DFT results

CdGeN2 in Pna21 by DFT-r2SCAN => elastic constant (C11) 253 GPa, elastic constant (C12) 126 GPa, elastic constant (C13) 85.1 GPa, elastic constant (C22) 267 GPa, elastic constant (C23) 113 GPa, elastic constant (C33) 302 GPa
hexagonal BaAl(BO₃)F₂ in #190 by DFT-r2SCAN => elastic constant (C11) 165 GPa, elastic constant (C12) 78.9 GPa, elastic constant (C13) 41.3 GPa, elastic constant (C33) 97.8 GPa, elastic constant (C44) 42.5 GPa